## gas-phase dissociative ionization e⁻ + AlMe3(NH3) → AlMe3⁺ + NH3 + 2 e⁻
ωB97M-V//ωB97X-D3(BJ) results
remark: not checked against measurements
thermochemical reaction threshold ΔE(0 K): 9.86 eV

## gas-phase ion-pair formation e⁻ + Zn(CH2SiMe3)Cl → ZnCl⁻ + CH2SiMe3⁺ (rearranged) + e⁻
B2GP-PLYP-D3(BJ)//ωB97X-D3(BJ) results
remark: not checked against measurements
thermochemical reaction threshold ΔE(0 K): 7.58 eV

## polar dissociation of an isolated CH$_{2}$I molecule to CH$_{2}$⁺ and I⁻ by electron impact
B2GP-PLYP-D3(BJ)//ωB97X-D3(BJ) results
remark: not checked against measurements
thermochemical reaction threshold ΔE(0 K): 10.07 eV

## gas-phase dissociative electron attachment e⁻ + SiH3(OEt) → SiH2(OEt) + H⁻
ωB97M-V//ωB97X-D3(BJ) results
remark: not checked against measurements
thermochemical reaction threshold ΔE(0 K): 3.18 eV

## gas-phase ion-pair formation e⁻ + GeF4(thf) → GeF4⁻ + THF⁺ + e⁻, thf: tetrahydrofuran
ωB97M-V//ωB97X-D3(BJ) results
remark: not checked against measurements
thermochemical reaction threshold ΔE(0 K): 8.35 eV

## gas-phase dissociative electron attachment e⁻ + Ru(PMe3) → Ru⁻ + PMe3
r2SCAN-D4//ωB97X-D3(BJ) results
remark: not checked against measurements; an atom's spin-orbit lowering may be too small
thermochemical reaction threshold ΔE(0 K): 0.71 eV

## gas-phase ion-pair formation e⁻ + AlH2(iPr) → AlH(iPr)⁺ + H⁻ + e⁻
CCSD(T)//ωB97X-D3(BJ) results
remark: not checked against measurements
thermochemical reaction threshold ΔE(0 K): 9.31 eV

## the gas-phase dissociative electron attachment e⁻ + MgH(iPr) → Mg(iPr)⁻ + H
ωB97M-V//ωB97X-D3(BJ) results
remark: not checked against measurements
thermochemical reaction threshold ΔE(0 K): 2.05 eV